Task: estimate the GGA-PBEsol result for atomic bromine adsorbed on the (111) surface of cubic Cu (Fm-3m) (stepped (557) face without reconstruction, close-packed A ledges with square microfacets, 12.4 Å terrace width, one Br adatom per 7.6 Å of ledge, occupying an fcc hollow midway between ledges and binding 3 terrace Cu atoms) (remark: converged only to about 0.04 eV).
Answer: change in the work function from the clean surface's 0.00 eV

Q: What does GGA-PBEsol give for the solute element Pb at the (110)-oriented free surface of cubic Mo (Im-3m) (stepped (5 4 -1) surface without reconstruction, 11.5 Å terraces, steps parallel to [1-11], one step-edge Mo replaced by Pb every 8.1 Å along the step) (remark: converged only to about 0.04 eV)?
A: The change in the work function from the clean surface's is -0.02 eV.

Q: What does GGA-PBEsol give for the solute Ru on the (110) surface of W (Im-3m) (unreconstructed, with the step along [1-11], on the vicinal (5 4 -1) surface with terraces 11.6 Å wide, one Ru per 8.2 Å of step, with Ru in place of a top-layer W atom in the terrace's middle) (remark: converged only to about 0.04 eV)?
A: The change in the work function from the clean surface's is -0.01 eV.